formula & symmetry & case & functional & vacuum work function [eV] \\
\hline
TiZnGa2 & P4/mmm & (113) surface & r2SCAN & 4.33 \\
MgPd2Pb & Fm-3m & (110) surface & r2SCAN & 4.20 \\
Cs$_4$Au$_3$ & R$\bar{3}$m, no. 166 & (01$\bar{1}$5) surface & r2SCAN+rVV10 & 1.84 \\
Sr3NiCu2 & C2/m & (100) surface, no spin & r2SCAN & 2.27 \\
HfZnGaAl & Pmmm, no. 47 & (110) surface & r2SCAN & 4.11 \\
MgFeIr & P4/nmm, no. 129 & (001) surface & r2SCAN & 3.10 \\
La$_3$SbN$_2$ & Cmcm, no. 63 & (010) surface & r2SCAN & 3.66 \\
Hf$_3$As$_2$ & Pnma, no. 62 & (201) surface & r2SCAN & 3.78 \\